DFT (PBE) predicts that Al1 Ga1 P2(11-20) [P3m1] (thickness t = 5.8 Å) has an IP of 5.7 eV.
PBE+D4 gives WZ indium monophosphide(11-20) (thickness t = 6.3 Å) an IP of 5.5 eV. In experiments on InP (F-43m), the ionisation energy is 5.75 eV.